DFT results

Task: estimate the DFT (r2SCAN) result for La8RuIn3 (P6_3mc).
Answer: ⟨V_Bader⟩(La) 28.1 Å^3, ⟨V_Bader⟩(Ru) 32.7 Å^3 and ⟨V_Bader⟩(In) 42.0 Å^3

Task: estimate the r2SCAN+U result for Ba4CuIr2O9 (P1).
Answer: ⟨V_Bader⟩(Ba) 23.0 Å^3, ⟨V_Bader⟩(Cu) 12.2 Å^3, ⟨V_Bader⟩(Ir) 11.7 Å^3 and ⟨V_Bader⟩(O) 13.1 Å^3

Task: estimate the r2SCAN+rVV10 result for TiH2Te2 (C2/m).
Answer: ⟨V_Bader⟩(Ti) 10.9 Å^3, ⟨V_Bader⟩(H) 10.1 Å^3 and ⟨V_Bader⟩(Te) 39.7 Å^3

Task: estimate the r2SCAN+rVV10 result for Cs2Br3Cl6 (C2/c).
Answer: ⟨V_Bader⟩(Cs) 37.6 Å^3, ⟨V_Bader⟩(Br) 31.9 Å^3 and ⟨V_Bader⟩(Cl) 31.2 Å^3